First-principles data

Task: estimate the r2SCAN, for the best-conducting or the mean polarisation result for Tm4NiAl intermetallic (space group F-43m) (wavelength: 365, thickness: 10) (remark: above a zero of ε1 at 1.60 eV that is too damped to count).
Answer: energy of the lowest plasmon for the best-conducting or the mean polarisation 13.48 eV